Calculations on half-Heusler LiInGe (F-43m) with r2SCAN meta-GGA yield a magnetic moment of 0.00 Bohr magnetons per atom.

With r2SCAN meta-GGA, we obtain for Ca2BeSiS (R-3m) a magnetic moment of 0.00 Bohr magnetons per atom.